First-principles data

1. hydroxylated bixbyite Y2O3(111) slab with 3.1 OH_br per nm² plus 3.1 adsorbed HCl per nm², removal of one surface atom as H2O(g), 1.94 nm^2 surface supercell: rev-vdW-DF2//r2SCAN+rVV10 (remark: not checked against measurements; a rebuilt layer, which a real surface needn't reach; an upper bound) lowest removal energy found among the sites, with any ligands supplied by the surface 0.81 eV
2. hafnium in place of an tungsten atom in amorphous WSi2, averaged over sites: RPBE on r2SCAN geometries (remark: not checked against measurements; a learned potential made the glass; other atoms move most in some hops; only 2 sites gave a value; sites were chosen for an easy hop of the host's atom) relative activation energy for vacancy hopping vs W (barrier difference less binding) -1.41 eV